Simulation summary

PBEsol + non-self-consistent spin-orbit coupling on rescaled r2SCAN geometries predicts that a freestanding 0.39-nm-thick (0001)-oriented thin film of Al₃Ir (space group P6₃/mmc) (3 atomic layers, Al termination top and bottom, bulk-truncated d12 = 1.32 Å to the mixed Al/Ir layer, 300 K, I ∥ [11̄00]) (remark: not checked against measurements; run without spin, though it may be magnetic) has a width-normalized ballistic conductance of 3.63 G₀/nm, a Sharvin conductance per unit area of 0.727 ×10¹⁵ S/m², a Sharvin conductance per unit area relative to the bulk value of 2.79 and a (σ/τ)/(σ/τ)_bulk at equal constant τ of 1.51.